{"compound": "Mn2Fe5Co", "space_group": "P3m1", "method": "MACE-MPA-0 (machine-learned potential)", "remark": "without LO-TO splitting", "maximum zone-center phonon frequency (no LO-TO splitting) [cm-1]": 231}